Within PBEsol, K3SiCl7 (P4/mbm) (remark: doubtful) is found to have a reciprocal of the direction-averaged inverse hole effective mass of 1.500 m0. Al4NiRhRu2 (P4mm) was studied in r2SCAN (remark: doubtful), where its density of states within about 0.2 eV of the Fermi energy equals 0.459 states/eV per atom.